DFT results

r²SCAN+SOC predicts that tetragonal BaCdCu₂Zn (I-4m2) has a mean atomic volume of 21.7 Å^3/atom.
r2SCAN predicts that rhombohedral ZrTi₃S₈ (R-3m) (P = 3 GPa) has a mean atomic volume of 19.7 Å^3/atom.